At the DFT-r2SCAN level, PtSi on Ge(001) shows an interface energy of 0.55 J/m2.
According to DFT-r2SCAN, HfC on c-BN(001) has an interface energy of 4.74 J/m2.
At the DFT-r2SCAN level, ZnO(10-10) contacted by PdZn shows an interface energy of 1.44 J/m2.
According to DFT-r2SCAN, ScSi on Si(001), with segregated Sn has an interface energy of 1.08 J/m2.
At the DFT-r2SCAN level, YSb on β-Ga2O3(100) shows an interface energy of -1.60 J/m2.
At the DFT-r2SCAN level, SiGe(001) contacted by NbO shows an interface energy of 0.20 J/m2.
At the DFT-r2SCAN level, H-terminated diamond(001) contacted by V3Rh shows an interface energy of 2.92 J/m2.
According to DFT-r2SCAN, SiGe(110) contacted by V3Ir has an interface energy of 0.94 J/m2.
According to DFT-r2SCAN, AlN(0001) contacted by MoIr has an interface energy of 2.48 J/m2.
At the DFT-r2SCAN level, β-Ga2O3(100) contacted by SrVO3 shows an interface energy of 0.34 J/m2.
According to DFT-r2SCAN, AlN(10-10) contacted by Ta3Au has an interface energy of 2.20 J/m2.
At the DFT-r2SCAN level, PtPb4 on Si(111) shows an interface energy of 0.47 J/m2.
According to DFT-r2SCAN, ZnS(001) contacted by C49-TiSi2 has an interface energy of -0.25 J/m2.
At the DFT-r2SCAN level, Ge(110) contacted by Ru2Si shows an interface energy of 0.43 J/m2.
According to DFT-r2SCAN, Si(001) contacted by Ni3Si, with interfacial Ba has an interface energy of 0.59 J/m2.
According to DFT-r2SCAN, InP(110) contacted by Os has an interface energy of 1.33 J/m2.
At the DFT-r2SCAN level, Er on GaSb(001) shows an interface energy of -2.34 J/m2.
At the DFT-r2SCAN level, GaN(0001) contacted by Ag shows an interface energy of 1.68 J/m2.
At the DFT-r2SCAN level, Ni3B on diamond(001) shows an interface energy of 4.15 J/m2.
At the DFT-r2SCAN level, Si(110) contacted by ScSi, with interfacial Er shows an interface energy of 0.27 J/m2.
According to DFT-r2SCAN, AlAs(110) contacted by CaSi has an interface energy of -0.72 J/m2.
At the DFT-r2SCAN level, H-terminated diamond(001) contacted by PdGa shows an interface energy of 1.28 J/m2.
According to DFT-r2SCAN, Ta2B on Ge(111) has an interface energy of 1.35 J/m2.
According to DFT-r2SCAN, AlGaN2(0001) contacted by MgPd has an interface energy of 1.50 J/m2.
According to DFT-r2SCAN, 6H-SiC(0001) contacted by YTe has an interface energy of 1.47 J/m2.
According to DFT-r2SCAN, α-Ga2O3(0001) contacted by Ru2B3 has an interface energy of -0.55 J/m2.
At the DFT-r2SCAN level, Ge(111) contacted by YB12 shows an interface energy of 1.49 J/m2.
According to DFT-r2SCAN, GaN(000-1) contacted by CaAl2 has an interface energy of -0.58 J/m2.
According to DFT-r2SCAN, β-Ga2O3(010) contacted by MgRh has an interface energy of -1.28 J/m2.
According to DFT-r2SCAN, AlGaN2(000-1) contacted by NiAs has an interface energy of 1.94 J/m2.
According to DFT-r2SCAN, Cr3Si on H-terminated diamond(111) has an interface energy of 1.48 J/m2.
At the DFT-r2SCAN level, Ge(001) contacted by LaS shows an interface energy of 0.53 J/m2.